Ba4TeSeH4 (Cmmm)
functional: PBEsol
electron band mass: 0.44 m_e

strontium aluminum hafnium oxide SrAl2HfO6 (R3)
functional: PBEsol
electron band mass: 0.90 m_e

manganese aluminum silicide MnAlSi (I4mm)
functional: BEEF-vdW
remark: doubtful
electron band mass: 1.04 m_e

potassium silver lead fluoride KAgPbF6 (P312)
functional: r²SCAN
electron band mass: 0.93 m_e

aluminum scandium indium nitride AlScIn2N4 (R-3m)
functional: PBEsol
remark: doubtful: two programs disagree under PBEsol
electron band mass: 0.48 m_e

BiSbSe2Te (P2_1/m)
functional: vdW-DF-cx
electron band mass: 0.11 m_e

magnesium mercury zinc telluride MgHgZn2Te4 (P3m1)
functional: PBEsol+D3(BJ)
electron band mass: 0.05 m_e

rubidium sodium cadmium phosphide RbNaCd2P2 (P4mm)
functional: MS1
electron band mass: 0.12 m_e

potassium magnesium antimonide KMg4Sb3 (P4/mmm)
functional: r²SCAN+SOC
electron band mass: 0.40 m_e

Rb2CdGeSe4 (I-42m)
functional: PBEsol
electron band mass: 0.48 m_e

VRbOBr3Cl (P1)
functional: HSE06
remark: doubtful
electron band mass: 4.01 m_e

BaKSeBr (P4/mmm)
functional: LDA
electron band mass: 0.41 m_e

rock-salt NaBr (Fm-3m), -2% uniaxial strain along [110]
functional: LDA
electron band mass: 0.29 m_e

ZnSiN2 (P3m1)
functional: GLLB-SC
electron band mass: 0.27 m_e

La4S2TeSeH4 (C2/m)
functional: LDA
electron band mass: 0.38 m_e

BaCaSn2Te4 (P2/m)
functional: r²SCAN
electron band mass: 0.23 m_e

MgHgZnTe3 (Cm)
functional: r²SCAN
electron band mass: 0.11 m_e

CuFr5O2Se (P4/mmm)
functional: r²SCAN
electron band mass: 0.42 m_e

PdSe2Br2Cl4 (P-1)
functional: LDA
electron band mass: 1.23 m_e

BiGaO3 (Cm)
functional: MS2
electron band mass: 0.38 m_e

gallium aluminum arsenide GaAl2As3 (C222_1)
functional: PBEsol+D3(BJ)
remark: doubtful
electron band mass: 0.32 m_e

As2SnSe5 (P1)
functional: rVV10
electron band mass: 0.51 m_e

gallium scandium aluminum nitride GaSc2AlN4 (Cm)
functional: r²SCAN
electron band mass: 0.43 m_e

Hg3Zn2S5 (Imm2)
functional: AM05
remark: doubtful: the gap is so narrow that the bands may be inverted
electron band mass: 0.05 m_e